r²SCAN run on GaN (gallium nitride), (P_N + Mn_Ga) complex, charge 0, C3v symmetry, atom: the defect's P, with 1 Mn and 3 Ga as neighbours finished: Einstein frequency along the stiffest axis (all other atoms fixed) = 415 cm-1, middle principal Einstein frequency of the atom with the rest of the lattice held fixed = 404 cm-1, Einstein-oscillator wavenumber ν̃_E for one atom vibrating along its axis of smallest force constant in an otherwise rigid lattice = 403 cm-1
PBEsol at r2SCAN's lattice run on c-boron nitride, (S_N + C_B) complex, charge +1, C3v symmetry, atom: the defect's C, with 3 N and 1 S as neighbours finished: Einstein frequency along the stiffest axis (all other atoms fixed) = 979 cm-1